| Compound | Symmetry | System | Functional | Remark | E_surf [J m-2] |
|---|---|---|---|---|---|
| K3In2Br5 | I4/mmm | (110)-oriented surface, 6.5 Å thick | HSEsol | doubtful: it includes the strain energy of another functional's geometry | 0.09 |
| HfNb2Mo | P4/mmm | (110)-oriented surface, 9.1 Å thick | r²SCAN+SOC | - | 2.12 |
| PtNiZn3 | C2/c | (110)-oriented surface, 8.2 Å thick | r²SCAN+rVV10 | - | 1.79 |
| CoPdNi2 | I-4m2 | (100)-oriented surface, 7.1 Å thick | HSE | doubtful: it includes the strain energy of another functional's geometry | 1.32 |
| Sc2Zr3N4 | P-3m1 | (10-10)-oriented surface, 5.6 Å thick | HISS | doubtful: it includes the strain energy of another functional's geometry | 2.68 |
| W6Mo | I4/mmm | (001)-oriented surface, 11.0 Å thick | GGA-PBEsol | - | 4.31 |
| Ba2GaSnAs | P21/m | (100)-oriented surface, 22.6 Å thick | r²SCAN | - | 0.32 |
| rhombohedral V2O3 | - | (10-11)-oriented surface, 4.0 Å thick | BEEF-vdW | doubtful: it includes the strain energy of another functional's geometry | 1.19 |
| Ga2Al3N5 | C2/m | (100)-oriented surface, 9.8 Å thick | HSEsol | doubtful: it includes the strain energy of another functional's geometry | 2.03 |
| Cu2ZrS3 | C2/m | (001) surface, 12.8 Å film | r²SCAN+D3(BJ)-ATM | - | 0.60 |
| InSbSnS | R3m | (11-20) surface, 9.5 Å film | r²SCAN | - | 0.25 |
| RhCo2Ni | I4/mmm | (100)-oriented surface, 3.6 Å thick | SevenNet-l3i5 (machine-learned potential) | - | 1.64 |